Simulation summary

InGaZnO4 in P2/m, Sn on the Ga site complexed with N on the O site, with its cations ordered, in its lowest form at each charge by DD-r2SCAN (remark: the supercell may bias an open shell's anisotropy; not checked against measurements) => slope of the formation energy with tensile biaxial strain in the (001) plane (charge +1, Fermi level at the valence band top) 8 meV/%, slope of the formation energy with tensile strain under uniaxial stress along [100] (charge +1, Fermi level at the valence band top) -3 meV/%
α-cristobalite SiO2(101) with 4.9 F atoms per nm², ligand transfer F* + Ga(CH3)3 → CH3* + GaF(CH3)2, which hands CH3 to a top Si atom (originally bonded to 3 O and 1 F), 1.63 nm² cell by ωB97M-V//r2SCAN+rVV10 (remark: not checked against measurements) => adsorption energy before reaction (negative if bound) -0.42 eV, reaction energy (from the separated reactants to the separated products) 0.02 eV, reaction energy (from the separated reactants to the adsorbed products, before desorption) -0.37 eV, desorption energy of the gaseous product 0.39 eV